compound, space group, case, functional, result
SrFe12O19, P63/mmc, -, r2SCAN with spin-orbit coupling in second variation, μ_orb of the most magnetic atom (r2SCAN) 0.013 μB
LiV5O7F, R3m, -, r2SCAN+U, spin polarisation of the current along its most favourable direction 0.00 %; largest altermagnetic band splitting 0.00 eV; mean altermagnetic band splitting 0.000 eV
Co2PtS3, P42/mmc, -, r2SCAN+rVV10, cell volume per atom 17.8 A^3/atom
CrPoBr, P21/m, -, r2SCAN, magnetisation μ_0M computed with the r²SCAN functional 0.00 T
Mn4Fe6O15, C2/c, transition: Néel, HSE06 fit to orders, mean-field Néel temperature T_N from HSE06 energy mapping 840 K; HSE06 Weiss constant from a fit to ordered spin states -729 K; magnon bandwidth from HSE06 energy mapping 106 meV; HSE06 magnon velocity v_m by the energy-mapping method 19.8 km/s
K3MnO3, P21/c, -, HSE06, computed E_gap 3.12 eV
Ca3RuCu2, P21/m, -, r2SCAN, crystallographic density D_x 3.88 g/cm^3; energy relative to the most stable decomposition products 12 meV atom⁻¹; cohesion energy 3.46 eV atom⁻¹; total density of states (TDOS) at E_F 0.58 per eV per atom
SmAu4Al6, I4/mmm, -, r2SCAN, crystallographic density D_x 8.76 g/cm^3; energy relative to the most stable decomposition products 7 meV atom⁻¹; total density of states (TDOS) at E_F 0.32 per eV per atom